First-principles data

CaMgYZn in #216 by GGA-PBEsol -> ΔE$_{f}$ -0.13 eV per atom